Simulation summary

ordered ScSe0.8S0.2 (R-3m) by DFT-r2SCAN -> average surface energy γ_avg of the Wulff particle 0.56 J m-2, Wulff area fraction of the main facet family 97 %, flatness of the Wulff polyhedron 1, elongation of the crystal's equilibrium form 1.01, sphericity of the equilibrium crystal shape 0.81, formation energy of a 5 nm nanoparticle -1.761 eV/atom
LaRhSi3 (I4mm) by DFT-r2SCAN -> crystallographic density D_x 6.01 g/cc, ΔE vs. competing phases -58 meV/atom, cohesion energy 5.54 eV/atom, DOS at the Fermi level 0.36 per eV per atom